First-principles data

F_O-doped TiO2 anatase (I41/amd) at 0.781% O-site occupancy (4.6×10^20 cm^-3), periodic dopants in the neutral charge state, lattice vectors of the r2SCAN-relaxed undoped host, spin-orbit effects omitted by LAK on r2SCAN geometries (remark: the same calculation in HSE06 missed its lab check) -> calculated ΔEg (undoped host, same electron density, jellium background) 0.021 eV, optical effective mass m*_opt of the dopant-free host with as many extra electrons and a uniform neutralizing background 0.802 m0, unscreened ħω_p (undoped host, same electron count, jellium background) 0.886 eV
amorphous gallium-zinc oxide (2:1 Ga:Zn), Ga atom (bonded to 5 O; 3.66 Å from the defect) at interstitial H (charge -1; as H on metal; nearest metals Ga at 1.6 Å, Ga at 2.0 Å, Ga at 2.5 Å, Ga at 3.1 Å and Zn at 3.4 Å) by LAK on r2SCAN geometries (remark: such values missed their lab check; a learned potential made the glass; usually not the lowest form at this charge; the sign means little, as η is near 1) -> ⁷¹Ga C_Q -17.9 MHz
zinc-blende SeZn [#216], Ga_Zn, q = +1, n_def = 1 × 10²⁰ cm⁻³, no scattering by free carriers by PBEsol (partly with r2SCAN force constants) + T-matrix and Boltzmann transport (remark: the same calculation in r2SCAN missed its lab check on dopants that give free carriers; the defect's scattering is probably a little low) -> lattice thermal conductivity κL at 300 K including only the force-constant perturbation of the defect 17.2 W/m·K
zircon-type O4SiZr, V_O, total magnetic moment 0 μB for q = +2 and 1 μB for q = +1 by HSE06 (remark: one charge is never the lowest (negative U); one vibration describes it poorly; such barriers missed their lab check, and real ones can be far lower) -> classical barrier for hole capture at charge state +1 (configuration-coordinate diagram) 0.33 eV, Marcus-theory energy barrier to hole capture, initial charge +1 0.27 eV
β-N4Si3 [#176], Si_N-Al_Si complex, charge-state-specific ground-state geometry by HSE06 (remark: the pair may not be bound; not checked against measurements) -> Fermi level above EV at which the stable charge state changes between +2 and 0, for a hydrostatic volume change of -1.5% 1.946 eV, Fermi level above EV at which the stable charge state changes between +2 and 0, for a hydrostatic volume change of +1.5% 1.717 eV, defect level E(+2/0) − Ev, (001) biaxial strain of -2% 2.173 eV, defect level E(+2/0) − Ev, (001) biaxial strain of +2% 1.499 eV, CTL (+2/0) from the valence band edge at -1% strain, [100] uniaxial loading, most favourable orientation 1.958 eV, CTL (+2/0) from the valence band edge at +1% strain, [100] uniaxial loading, most favourable orientation 1.832 eV
cubic AsGa [#216], As substituting for Ga at the Ga-core Lomer edge dislocation, Burgers vector 1/2⟨110⟩, line along ⟨110⟩, glide plane (001), core structure: 5/7 ring, one defect per 16.0 Å of line by HSE06 on r2SCAN geometries (remark: the same calculation in r2SCAN missed its lab check in Si; the crystal between the cell's cores is strongly sheared) -> defect–dislocation binding energy for q = 0, positive for attraction 1.51 eV
Si2H6 adsorbate on Si-terminated Mo3Si(110) bearing 5.9 I atoms nm⁻², A = 1.35 nm² by r2SCAN+rVV10//rev-vdW-DF2 (remark: the same calculation in rev-vdW-DF2 missed its lab check on clean surfaces; it may split as it lands; an adsorbate has partly split; it binds differently on the clean surface) -> E_ads − E_ads(clean surface), positive if weaker 1.58 eV
reaction in water of the H2PO4⁻ anion with the silicon nitride model compound Si(NHSiH3)(NH2)2-NHSiH3 to break the Si–N bond, associative pathway, 3 additional explicit waters, etchant concentration 1 mol/L by ωB97M-V/SMD//B3LYP-D4 (remark: this method missed its lab check) -> Gibbs free energy change from the isolated reactants to transition state 3 (silicon–nitrogen bond scission) at 25 °C 6.9 kJ mol⁻¹, Gibbs free energy change from the separated reactants to the product complex at 25 °C -28.5 kJ mol⁻¹
the reaction CH3OH* → CH3O* + H* on Ru(10-15) precovered with 0.6 cymene per nm², 1.69 nm² cell, cymene: p-cymene by harmonic transition-state theory on rev-vdW-DF2 (remark: this method missed its lab check on clean surfaces' barriers; the search may have missed a lower arrangement of the layer) -> log10 of the forward rate coefficient in s⁻¹ at 200 °C 9.5, log10 of the forward rate coefficient in s⁻¹ at 300 °C 10.2, log10 of the forward rate coefficient in s⁻¹ at 400 °C 10.7, log10 of the reverse rate constant in s⁻¹ at 300 °C, per site at unit coverages 0.4
amorphous mixed oxide of indium, gallium and zinc in the atomic proportions 2:3:1, In atom (bonded to 6 O at 2.16 to 2.29 Å), defect-free quenched configuration #4 by LAK on r2SCAN geometries (remark: such values missed their lab check, which had only other elements; a learned potential made the glass) -> C_Q (e²qQ/h) of ¹¹⁵In -114 MHz
amorphous mixed oxide of indium, gallium and zinc in the atomic proportions 5:1:3, In atom (bonded to 6 O at 2.12 to 2.42 Å), defect-free quenched configuration #6 by LAK on r2SCAN geometries (remark: such values missed their lab check, which had only other elements; a learned potential made the glass) -> C_Q (e²qQ/h) of ¹¹⁵In -158 MHz
bare Ti(0001) surface, C atom (in C6H12NSi2; bonded to 3 H and Si; C-Si 1.86 Å) of reacted SiMe3(NHSiMe3) (split into C6H12NSi2 (on Ti) and 7 × H (on Ti)), adsorbed at an areal density of 0.84/nm² by r2SCAN on r2SCAN+rVV10 geometries (remark: other products may be lower) -> net Bader charge of the carbon atom in the ground state -0.74 e